Simulation summary

Ge3SnSi2N8 in C2, monoclinic | DFT-PBEsol | mass per unit volume 5.308 g/cc | ⟨d_NN⟩ 1.782 Å | a 9.557 Å | cell length b 6.879 Å | cell parameter along the c axis 6.689 Å | β (conventional cell) 134.1 degrees
pseudocubic CdIn2Se4, F_i^0 defect, 28-atom supercell, elemental reference states | DFT-PBEsol | E_f -1.6 eV